DFT results

hexagonal Hf<sub>2</sub>Fe<sub>3</sub>Sn (P6<sub>3</sub>/mmc) by r²SCAN → abs(m<sub>spin</sub>) on Fe (SOC) 2.42 Bohr magnetons
TlCu2ZrCl8 (P-1) by r2SCAN+rVV10 → abs(m<sub>spin</sub>) on Cu (SOC) 0.33 Bohr magnetons
tetragonal Cs<sub>2</sub>USeBr<sub>5</sub> (I4mm) by r2SCAN+U → abs(m<sub>spin</sub>) on U (SOC) 1.19 Bohr magnetons, abs(m<sub>spin</sub>) on Se (SOC) 0.12 Bohr magnetons
trigonal KTlPuCl<sub>6</sub> (P-31c) by r2SCAN+rVV10 → abs(m<sub>spin</sub>) on Pu (SOC) 3.67 Bohr magnetons, net spin magnetisation including spin-orbit coupling 3.85 μB per formula unit
trigonal Tl<sub>3</sub>Cd<sub>2</sub>NiF<sub>9</sub> (P-3m1) by r2SCAN+U → abs(m<sub>spin</sub>) on Ni (SOC) 1.75 Bohr magnetons
Au2UI8 (P-1) by r2SCAN+rVV10 → abs(m<sub>spin</sub>) on U (SOC) 1.36 Bohr magnetons
monoclinic Tl<sub>2</sub>CrPaSe<sub>4</sub> (P2/m) by r2SCAN+rVV10 → abs(m<sub>spin</sub>) on Cr (SOC) 3.63 Bohr magnetons, abs(m<sub>spin</sub>) on Pa (SOC) 0.73 Bohr magnetons, net spin magnetisation including spin-orbit coupling 4.93 μB per formula unit
triclinic Ni<sub>7</sub>PdPt<sub>4</sub> (P-1) by r²SCAN → abs(m<sub>spin</sub>) on Ni (SOC) 0.92 Bohr magnetons, abs(m<sub>spin</sub>) on Pd (SOC) 0.27 Bohr magnetons, abs(m<sub>spin</sub>) on Pt (SOC) 0.33 Bohr magnetons, net spin magnetisation including spin-orbit coupling 7.43 μB per formula unit
monoclinic SrZnCmRuO<sub>6</sub> (Pc) by r²SCAN → magnitude of the Cm spin magnetic moment with spin-orbit coupling 6.19 Bohr magnetons, abs(m<sub>spin</sub>) on Ru (SOC) 1.53 Bohr magnetons
TiV2Au (P42/mmc) by r²SCAN → abs(m<sub>spin</sub>) on V (SOC) 1.40 Bohr magnetons
tetragonal Ce<sub>2</sub>PuO<sub>4</sub>Se (P4/mmm) by r2SCAN+U → abs(m<sub>spin</sub>) on Ce (SOC) 0.84 Bohr magnetons, abs(m<sub>spin</sub>) on Pu (SOC) 3.65 Bohr magnetons
orthorhombic VCrNiPt (Pmmm) by r²SCAN → abs(m<sub>spin</sub>) on V (SOC) 1.35 Bohr magnetons, abs(m<sub>spin</sub>) on Cr (SOC) 2.63 Bohr magnetons, net spin magnetisation including spin-orbit coupling 1.46 μB per formula unit
monoclinic Tl<sub>3</sub>ScNp<sub>2</sub>Te<sub>6</sub> (C2/m) by r2SCAN+rVV10 → abs(m<sub>spin</sub>) on Np (SOC) 3.68 Bohr magnetons
monoclinic Cs<sub>3</sub>PuO<sub>4</sub>(OH)<sub>2</sub>·3H<sub>2</sub>O (C2/c) by r²SCAN → abs(m<sub>spin</sub>) on Pu (SOC) 0.90 Bohr magnetons, net spin magnetisation including spin-orbit coupling 0.96 μB per formula unit
monoclinic Hf<sub>5</sub>Ti<sub>2</sub>In<sub>5</sub> (C2/m) by r²SCAN → abs(m<sub>spin</sub>) on Ti (SOC) 0.57 Bohr magnetons
Tl2ReBr4Cl2 (C2/m) by r2SCAN+rVV10 → abs(m<sub>spin</sub>) on Re (SOC) 1.74 Bohr magnetons
rhombohedral Ca<sub>3</sub>Ta<sub>3</sub>VN<sub>8</sub> (R-3m) by r²SCAN → abs(m<sub>spin</sub>) on V (SOC) 1.00 Bohr magnetons, net spin magnetisation including spin-orbit coupling 1.35 μB per formula unit
tetragonal Sr<sub>2</sub>NiRh<sub>4</sub>Sn<sub>3</sub> (P-4m2) by r²SCAN → abs(m<sub>spin</sub>) on Ni (SOC) 0.73 Bohr magnetons
monoclinic Fr<sub>2</sub>CrH<sub>4</sub>F<sub>10</sub> (P2<sub>1</sub>/c) by r2SCAN+U → abs(m<sub>spin</sub>) on Cr (SOC) 1.62 Bohr magnetons, net spin magnetisation including spin-orbit coupling 2.00 μB per formula unit
Na8CmO6 (P-1) by r²SCAN → magnitude of the Cm spin magnetic moment with spin-orbit coupling 5.44 Bohr magnetons, net spin magnetisation including spin-orbit coupling 5.87 μB per formula unit
GdZrSb (I4/mmm) by r2SCAN+rVV10 → abs(m<sub>spin</sub>) on Gd (SOC) 7.25 Bohr magnetons, net spin magnetisation including spin-orbit coupling 7.71 μB per formula unit
rhombohedral Li<sub>2</sub>PaPuO<sub>6</sub> (R-3) by r²SCAN → abs(m<sub>spin</sub>) on Pu (SOC) 2.56 Bohr magnetons, net spin magnetisation including spin-orbit coupling 2.84 μB per formula unit
tetragonal Y<sub>3</sub>FePt<sub>12</sub> (P4/mmm) by r²SCAN → abs(m<sub>spin</sub>) on Fe (SOC) 3.62 Bohr magnetons
RbIrF6 (P-1) by r²SCAN → abs(m<sub>spin</sub>) on Ir (SOC) 0.79 Bohr magnetons
TlAgMn2Br8 (P-3) by r2SCAN+U+rVV10 → abs(m<sub>spin</sub>) on Ag (SOC) 0.36 Bohr magnetons, abs(m<sub>spin</sub>) on Mn (SOC) 4.26 Bohr magnetons, net spin magnetisation including spin-orbit coupling 8.03 μB per formula unit
K2UI8 (C2/m) by r2SCAN+rVV10 → abs(m<sub>spin</sub>) on U (SOC) 1.92 Bohr magnetons
monoclinic RbNaPu<sub>2</sub>I<sub>8</sub> (P2/m) by r2SCAN+U → abs(m<sub>spin</sub>) on Pu (SOC) 4.75 Bohr magnetons, net spin magnetisation including spin-orbit coupling 9.72 μB per formula unit
Cs2Rb3OsO6 (C2/m) by r²SCAN → abs(m<sub>spin</sub>) on Os (SOC) 0.38 Bohr magnetons, net spin magnetisation including spin-orbit coupling 0.93 μB per formula unit
tetragonal Mg<sub>2</sub>NiIr (P4/mmm) by r²SCAN → abs(m<sub>spin</sub>) on Ni (SOC) 0.30 Bohr magnetons
tetragonal Cm<sub>2</sub>Ti<sub>2</sub>O<sub>5</sub>S<sub>2</sub> (I4/mmm) by r²SCAN → magnitude of the Cm spin magnetic moment with spin-orbit coupling 6.33 Bohr magnetons
Na2YPuO4 (P2/m) by r2SCAN+U → abs(m<sub>spin</sub>) on Pu (SOC) 4.23 Bohr magnetons
tetragonal Rb<sub>3</sub>AmF<sub>8</sub> (I4/mmm) by r²SCAN → abs(m<sub>spin</sub>) on Am (SOC) 3.59 Bohr magnetons, net spin magnetisation including spin-orbit coupling 3.83 μB per formula unit